{"compound": "LiAg2TaSe4", "space_group": "No. 5", "method": "WC", "remark": "doubtful: it includes the strain energy of another functional's geometry", "relative energy vs. P-42m ordering [meV atom⁻¹]": 163.2}
{"compound": "MgAl2Se4", "space_group": "No. 46", "system": "atomic ordering with Ima2 symmetry", "method": "PET-OMat-S (machine-learned potential)", "relative energy vs. P-42m ordering [meV atom⁻¹]": 28.24}